4H-SiC (P63mc), Os on Si's site, 4H polytype, charge -1, spin 1/2, on the hexagonal site of Si, about Cs symmetry, nucleus: Si with 4 C at 1.88 to 1.90 Å, 3.09 Å from the atom with the most spin, mean of 2 alike by DD-PBE0 on HSE06 geometries (remark: the isotropic part lacks core polarization) → ²⁹Si isotropic hf coupling (Axx + Ayy + Azz)/3 -12.9 MHz, anisotropic ²⁹Si hyperfine constant b (A∥ = a + 2b) -0.90 MHz